We ran r²SCAN+rVV10 on a surface O atom (bonded to H and Al, and to Mo of the adsorbate; 0.5 Å below the adsorbate-free surface's top heavy atom) beside intact adsorbed MoOCl4 on OH-terminated amorphous Al2O3 (7.2 OH nm⁻²) (adsorbate coverage of 0.90 per nm²) (remark: one small patch, and a learned potential made the glass; the surface is metastable, as it has a lower form) and found that its bond length O-H is 0.96 Å, its bond length O-Al is 1.87 Å and its bond length O-Mo (to the adsorbate) is 2.22 Å.

When a surface O atom (bonded to H, and to C of the adsorbate; 1.3 Å above the adsorbate-free surface's top heavy atom) beside reacted CO (turned into CHO2 (with OH from the slab, on In and Zn)) on amorphous InGaZnO4 with 6.9 OH per nm² (coverage 0.86 per nm²) is calculated with r²SCAN+rVV10 (remark: one small patch, and a learned potential made the glass; the surface is metastable, as it has a lower form; other products may be lower), the bond length O-H is 0.97 Å and the bond length O-C (to the adsorbate) is 1.35 Å.